DFT results

hydrogen transfer to the surface (SiH₂I₂* → SiHI₂* + H*) on tetragonal MoSi₂(112) with Si termination and an initial Si adatom density of 16.9 nm⁻², 1.24 nm² cell by rev-vdW-DF2 (remark: the layer has a lower arrangement that the search missed; the surface itself rearranges; counts from the reactant's rearranged layer; a lower path, on which other bonds change too, may exist) -> Si-H bond length in the transition state (breaking bond) 1.58 Å, absolute value of the transition-state imaginary frequency, frozen slab 224 cm⁻¹, net QTAIM charge on the adsorbate in the transition state -0.15 e, zero-point energy correction to the forward activation energy -0.08 eV
TiSi₂(111) surface reaction SiH₂Cl₂* → SiHCl₂* + H* (C54 structure, Si-terminated slab, 8.8 at./nm² of preadsorbed Br), 1.36 nm² cell by rev-vdW-DF2 (remark: the layer has a lower arrangement that the search missed; the surface itself rearranges; counts from the reactant's rearranged layer; the top may be too high, as its layer is in a higher form than the reactant's; the search may have missed a lower arrangement of the layer; may include a further rebuilding of the surface; the layer is metastable) -> Si-H bond length in the transition state (breaking bond) 1.90 Å, absolute value of the transition-state imaginary frequency, frozen slab 755 cm⁻¹, net QTAIM charge on the adsorbate in the transition state -0.31 e, zero-point energy correction to the forward activation energy -0.09 eV
formation of SiH₂N(C(CH₃)(NCH(CH₃)₂))(CH(CH₃)₂)* and H* from SiH₃N(C(CH₃)(NCH(CH₃)₂))(CH(CH₃)₂)* on the CoSi₂(111) surface terminated by Si atoms by rev-vdW-DF2 -> Si-H bond length in the transition state (breaking bond) 1.66 Å, absolute value of the transition-state imaginary frequency, frozen slab 237 cm⁻¹, net QTAIM charge on the adsorbate in the transition state -0.44 e, zero-point energy correction to the forward activation energy -0.07 eV
dissociation of adsorbed SiHF into adsorbed SiF and H on the Ni/Si-terminated NiSi(111) surface by rev-vdW-DF2 (remark: the surface itself rearranges) -> Si-H bond length in the transition state (breaking bond) 2.04 Å, absolute value of the transition-state imaginary frequency, frozen slab 136 cm⁻¹, net QTAIM charge on the adsorbate in the transition state 0.13 e, zero-point energy correction to the forward activation energy -0.06 eV